Simulation summary

1. trigonal GaAl₅SbAs₅ (#156): v2-sregTM average electron effective mass 0.14 m₀
2. tetragonal Sr₂LaAgF₈ (#139), lattice fixed to that of Ca₂LaAgF₈: DFT (r2SCAN) average nearest-neighbor distance ⟨dNN⟩ 2.397 Å, average Sr-site bond length (8 nearest neighbors) 2.422 Å
3. monoclinic MoCu₂Al (#10): SevenNet-l3i5 (machine-learned potential) wavenumber of the lowest-lying optical phonon at the Brillouin zone centre (negative if imaginary) 25.54 1/cm
4. orthorhombic Ra₂YSbO₆ (#71), lattice fixed to that of Ra₂YBiO₆: DFT (r2SCAN) static dielectric constant κ 23.5
5. rhombohedral Cd₃ZnS₂Te₂ (#160): DFT (r2SCAN) average electron effective mass 0.12 m₀
6. trigonal KAgTiF₆ (#149): hybrid DFT (HSE06) calculated E_gap 4.89 eV
7. anatase titania (#141): DFT (PBEsol) shear modulus (VRH average) 57.51 GPa, E_VRH 156.7 GPa, second-order elastic constant C11 358.0 GPa, second-order elastic constant C12 153.8 GPa, second-order elastic constant C13 148.8 GPa [measured: TiO2 (phase not stated): Young's modulus 293 GPa; TiO2 (rutile, P42/mnm): shear modulus 115 GPa]
8. tetragonal TaNbMoAl (#99): WC electronic density of states near the Fermi level (within about 0.2 eV) 0.656 states/eV per atom, mean carrier speed at the Fermi energy 3.389 10⁵ m/s